low-density a-InGaZnO4 (ρ = 5.53 g/cm³), O atom (bonded to 3 In and 1 Ga; 3.59 Å from the defect) at an O vacancy holding two H (charge +2; as one H on metal and a hydroxyl; the missing O was bonded to 3 In and 1 Ga; nearest metals Ga at 1.9 Å, In at 2.3 Å, In at 2.4 Å, In at 2.6 Å and In at 3.5 Å)
functional: r2SCAN meta-GGA
remark: not checked against measurements; a learned potential made the glass; includes a lasting rearrangement of the glass; without the cell's charged background, about 0.2 eV higher per unit of positive charge; with the core hole its sign may differ
initial-state O 1s core-level binding energy shift relative to the O average in the defect-free film: -0.07 eV
change in the atom's initial-state O 1s binding energy on introducing the defect: -0.01 eV